Computed values

* CaIn2Ir4Sn4, (001)-oriented slab, thickness: approx. 14 Å, indexing: ordered cell, substitution: Ge for outermost Sn: LDA vacuum work function 5.04 eV